DFT results

Compound  Space group  Case  Theory  Result  lab value
Mo2WNb3  Imma, no. 74  -  DFT-r2SCAN  CIE L* 79; color coordinate a* 2; CIELAB b* -2; CIELAB chroma C* 3  -
K4H3Br  P-3m1, no. 164  -  r²SCAN+rVV10  heat of formation -0.67 eV per atom  -
Bi5Au3Ba2  Ibam, no. 72  -  r²SCAN+rVV10  computed E_gap with SO coupling 0.00 eV  -
AlRh4Y2Ge3  P-4m2, no. 115  -  DFT-r2SCAN  imaginary part of the interband dielectric function at 3 eV 10; imaginary part of the interband dielectric function at 5 eV 6.9  -
ZrTi2Pt4Sb4  I-42m  -  DFT-r2SCAN  zirconium 4d occupation number per atom 3.0; barycentre of the filled part of the Zr 4d band referenced to the valence band edge E_v -2.45 eV; titanium 3d occupation number per atom 2.8; barycentre of the filled part of the Ti 3d band referenced to the valence band edge E_v -1.88 eV; platinum 5d occupation number per atom 8.9; barycentre of the filled part of the Pt 5d band referenced to the valence band edge E_v -3.83 eV  -
SnPtS  Pca21, no. 29  -  DFT-r2SCAN  bulk-to-shear modulus ratio 1.87; v_l 4.69 km s⁻¹; transverse elastic wave velocity v_t 2.62 km s⁻¹; Debye-averaged speed of sound 2.92 km s⁻¹; characteristic Debye temperature Θ 323 K; amorphous limit of the lattice thermal conductivity 0.76 W/(m·K)  -
SrSn(PO4)2  C2/m  -  DFT-r2SCAN  pressure coefficient of the band gap dE_g/dP 74.5 meV/GPa; computed volume deformation potential of the band gap a_V -4.77 eV; computed V(∂E_g^dir/∂V) -4.39 eV; bulk modulus B 64.0 GPa  -
dicalcium germanide  Pnma, no. 62  -  DFT-r2SCAN  computed smallest direct gap 0.60 eV  -
Ba3GeO5  P4/ncc, no. 130  -  r²SCAN shifted to the HSE06 gap  refractive index in the long-wavelength limit 1.88; high-frequency dielectric constant 3.52; n at 589 nm 1.91; Δn (long-wavelength limit) 0.011; birefringence value (Δn) at λ = 589 nm 0.011; reciprocal dispersive power 42  Ba3GeO5 (tetragonal): refractive index 1.9 (at 589 nm, least principal value)
Pd2NiCr  P4/mmm, no. 123  -  DFT-r2SCAN  Cr 3d projected DOS at the Fermi level (states/eV per Cr atom) 1.13; Ni 3d projected DOS at the Fermi level (states/eV per Ni atom) 1.28; Pd 4d projected DOS at the Fermi level (states/eV per Pd atom) 0.58  -
SrAg2BSe4  I222  -  DFT-r2SCAN  average Bader volume of Ag 20.7 Å³; average Bader volume of Sr 19.3 Å³; average Bader volume of B 6.6 Å³; average Bader volume of Se 28.0 Å³  -
Ga2Mg4Ca  Cmmm, no. 65  -  DFT-r2SCAN  elastic modulus c11 76.9 GPa; elastic modulus c12 34.1 GPa; elastic modulus c13 18.4 GPa; elastic modulus c22 71.6 GPa; elastic modulus c23 35.3 GPa; elastic modulus c33 76.1 GPa  -
Ni2ZnO4  I41/a, no. 88  -  r²SCAN+U  net magnetic moment μ 0.29 Bohr magnetons per atom  -
Mo2Sb2O11  R-3m, no. 166  -  r²SCAN+rVV10 shifted to the HSE06 gap  refractive index in the long-wavelength limit 1.94; high-frequency dielectric constant 3.77; n at 589 nm 1.99; Δn (long-wavelength limit) 0.038; birefringence value (Δn) at λ = 589 nm 0.034; reciprocal dispersive power 24  -
AgIn3  R-3m  -  DFT-r2SCAN  dip position in the reflection spectrum 670 nm; dip reflectance 81 %  -
C28H28Br2Cd2N4O10  P-1, no. 2  -  r²SCAN+rVV10  electric field gradient V_zz at Cd -8.98 ×10²¹ V/m²; asymmetry parameter of the electric field gradient at Cd 0.24; electric field gradient V_zz at Br 73.4 ×10²¹ V/m²; asymmetry parameter of the electric field gradient at Br 0.06; absolute value of the nuclear quadrupole coupling constant of bromine 548 MHz; highest nuclear quadrupole resonance frequency of bromine 274 MHz  -
Bi2PbO6  P42/mnm, no. 136  -  DFT-r2SCAN  DOS at the Fermi level (SOC included) 0.30 per eV per atom  -
brownmillerite AlMnCa2O5  -  -  DFT-HSE06  electron effective mass along the lightest direction 0.24 m₀; n-type DOS effective mass 0.85 m₀; effective density of states in the conduction band at 300 K 2e+19 cm⁻³; hole effective mass m_h* 1.2 m₀; minimum hole effective mass over all directions 0.51 m₀; effective mass of holes m_h along the highest-mass direction 3.4 m₀  -
In3Mg5Sr2  Ibam, no. 72  -  DFT-r2SCAN  mean net atomic charge of Sr from Bader analysis 1.35 e; mean net atomic charge of Mg from Bader analysis 0.94 e; mean net atomic charge of In from Bader analysis -2.46 e  -
FrCdP  P4/nmm  -  r²SCAN+rVV10  computed smallest direct gap 0.77 eV; computed E_gap with SO coupling 0.70 eV; computed SOC-corrected minimum direct gap 0.72 eV  -
Al4FeLa  Pmma, no. 51  -  DFT-r2SCAN  logarithmic volume derivative of the magnetic moment 2.25; bulk modulus B 79.6 GPa  -
SnAu2AgTe4  I-42m, no. 121  119Sn Mössbauer spectrum  r²SCAN+rVV10  δ_IS (Sn, rel. to CaSnO3 or SnO2) 2.14 mm/s; quadrupolar splitting for Sn 0.00 mm/s; electric field gradient V_zz at Sn -0.021 ×10²¹ V/m²; asymmetry parameter of the electric field gradient at Sn 0.00  -
Sn2Ga2Sr2Ba  Immm, no. 71  -  DFT-r2SCAN  intensity reflection coefficient at 450 nm 46 %; intensity reflection coefficient at 550 nm 46 %; intensity reflection coefficient at 633 nm 42 %; intensity reflection coefficient at 650 nm 42 %  -
Bi3PbIn4  I4/mcm, no. 140  -  r²SCAN+rVV10  mean net atomic charge of In from Bader analysis 0.18 e; mean net atomic charge of Pb from Bader analysis 0.29 e; mean net atomic charge of Bi from Bader analysis -0.34 e  -